crystal	case	theory	remark	stable charge with the Fermi level at the VBM of Si0.75Ge0.25 [e]	stable charge with the Fermi level at the CBM of Si0.75Ge0.25 [e]
H_i near the SiO2/Si0.75Ge0.25(110) interface, Si0.75Ge0.25 strained to Si	host a-SiO2, depth from interface 1: 1.3 Å, bonded neighbors: 1 O at q = +1, 1 Si at q = -1	DFT (r2SCAN)	one site in one model; shallow levels aren't counted; its rebonding leaves an atom further out short of a bond	1	-1
extra hydrogen atom in an interstitial position near the boundary between HfO2/SiO2 and the (001) face of Si0.75Ge0.25 strained to match silicon	1.4 Å from the upper (001) face of Si0.75Ge0.25, interface 1, into amorphous SiO2, bonded to 2 Si (charge +1) or 1 Si (charge -1)	HISS	one site in one model; shallow levels aren't counted; its rebonding leaves an atom further out short of a bond; its depth differs with its charge	1	-1
Si vacancy with added H near the interface of pseudomorphic Si0.75Ge0.25 on Si(001)	z = 3.4 Å into Si0.75Ge0.25, with z = 0 at interface 1	HISS	one site in one model; shallow levels aren't counted	1	-1